r2SCAN meta-GGA predicts that Al replacing Si at the Σ11 (113)[1-10] STGB in fluorite-structure CoSi2 (solute on the Si site 1.5 Å away from the interface plane, boundary area of 0.94 nm² per solute atom) (remark: not checked against measurements) has a segregation energy from a substitutional site in bulk CoSi2 (negative if bound) of -0.64 eV.